ordered W₀.₅Mo₀.₅O₂ (No. 8), 2D form, 2-layer | DFT (LDA) | electron affinity χ: 5.8 eV
WTaN₂ (No. 44) | DFT-PBE | unit-cell edge length a: 2.922 angstrom | unit cell dimension b: 5.772 angstrom | c-axis lattice parameter: 5.037 angstrom | density: 15.36 g/cc | mean nearest-neighbor separation: 2.205 angstrom | smallest interatomic separation: 2.203 angstrom
HfO2 (P42/nmc), (100) surface, 14.4 Å film | vdW-DF-cx | electron affinity χ: 2.0 eV; vs expt.: HfO2 (phase not stated): electron affinity = 2.7 eV
Si2GeSn (P3m1), (11-20) surface, 6.2 Å film, hydrogen-capped | HSEsol | calculated Eg^dir: 3.046 eV
ordered Ba₀.₅Ca₀.₅ZrO₃(100) slab (No. 44), 11.7 Å slab | AM05 (remark: doubtful: it includes the strain energy of another functional's geometry) | surface energy γ: 1.1 J/m^2
wurtzite indium monophosphide(101̄0) slab (No. 186), 3.6 Å slab | DFT-PBE | ionization energy: 5.2 eV; vs expt.: InP (F-43m): ionisation energy = 5.7 eV (photoemission threshold)
HfSnO₄(110) slab (No. 109), 4.8 Å slab | PBE0@PBE | calculated Eg^dir: 4.840 eV
Ga₂MgGeN₄ (No. 25), neutral Ge antisite on the Ga site (Ge_Ga), calculated in a cell of 32 atoms | DFT-PBEsol | mean radial displacement of the defect's first coordination shell (positive outward): -0.060 angstrom | largest host-atom relaxation distance: 0.069 angstrom
zinc blende tin monocarbide(110) slab (No. 216), 7.1-Å-thick slab passivated with hydrogen | PBE+D3 | electron affinity χ: 2.4 eV
ordered Sn₀.₂₅Ge₀.₂₅Si₀.₅O₂ (No. 44) | DFT-PBE | calculated largest spacing between adjacent energy levels near the Fermi level: 2.473 eV | calculated ε(lowest unoccupied) − ε(highest occupied): 2.473 eV
GeP, sheet | DFT-PBEsol | electron affinity χ: 4.1 eV
Al₂GaSb₃ (No. 156), neutral Sb antisite on the Ga site (Sb_Ga), relative to the pure elements, supercell of 24 atoms | DFT-PBE (remark: doubtful) | defect formation energy: 1.6 eV
InHg(112̄0) slab (No. 166), 11.1 Å slab | PBE+D4 (remark: doubtful: it includes the strain energy of another functional's geometry) | surface energy γ: 0.5 J/m^2
NbScP₂Br₂ (No. 6), 2D form, 3-layer | HSE03 (remark: doubtful) | electron affinity χ: 4.7 eV
ordered Sc₀.₅In₀.₅N (No. 166), substitutional Hf impurity at the Sc site (Hf_Sc), substitution level 1/7 | DFT-PBE | calculated largest spacing between adjacent energy levels near the Fermi level: 1.817 eV | calculated ε(lowest unoccupied) − ε(highest occupied): 0.000 eV
Cu₇NaO₄ (No. 12), substitutional Cl impurity at the O site (Cl_O) (4-fold site), substitution level 1/8 | HSEsol (remark: doubtful) | cell spin magnetic moment: 0.499 μ_B | max. atomic spin moment ms: 0.147 μ_B
Ru₃LaSiSb (No. 187) | DFT-PBEsol | mean atomic volume: 18 Å³/atom
demicheleite-(I) (bismuth thioiodide), substitutional Hf impurity at the Bi site (Hf_Bi), substitution level 1/8 | r2SCAN+rVV10 | calculated largest spacing between adjacent energy levels near the Fermi level: 2.010 eV | calculated ε(lowest unoccupied) − ε(highest occupied): 0.000 eV; vs expt.: undoped BiSI (Pnma): optical gap = 1.58 eV (light polarised E perpendicular to c)
PtS2, sheet | optB88-vdW | ionization energy: 6.6 eV
ordered In₀.₄Ga₀.₆As(112̄0) slab (No. 160), 4.1 Å slab | DFT-PBEsol | electron affinity χ: 3.7 eV
KRbSeBr₃Cl₃ (No. 160) | r2SCAN+rVV10 (remark: doubtful: it includes the strain energy of another functional's geometry) | ΔH_mix relative to K₂SeBr₃Cl₃ (R3̄m) and Rb₂SeBr₃Cl₃ (R3̄m): 0.751 meV/atom
ordered Sn₀.₅Ge₀.₅O₂(010) slab (No. 65), 13.1 Å slab | DFT-PBE (remark: doubtful: it includes the strain energy of another functional's geometry) | surface energy γ: 0.9 J/m^2
Sn₃TiS₈ (No. 166), substitutional P impurity at the S site (P_S) (next to 2 Sn and 1 Ti), substitution level 1/16 | hybrid DFT (HSE06) | calculated largest spacing between adjacent energy levels near the Fermi level: 1.057 eV | calculated ε(lowest unoccupied) − ε(highest occupied): 1.057 eV | cell spin magnetic moment: 1 μ_B | max. atomic spin moment ms: 0.338 μ_B
cotunnite-type barium dihydride(010) slab, 8.2 Å slab | optB88-vdW | electron affinity χ: 1.3 eV